First-principles data

rVV10 gives CdI2-type NiO2 (+0.8% uniaxial strain along [1-100]) (remark: doubtful: it relaxed to a cell whose proportions differ from the given one's by over 8%) a hole mass (harmonic mean over directions) of 3.213 m_e, an energy relative to the unstrained cell of 0.594 meV/atom and a uniaxial stress, positive in tension of 2.417 GPa.
rVV10 predicts that CS2 [Pbcn] (at 1 GPa) has a hole mass (harmonic mean over directions) of 0.869 m_e.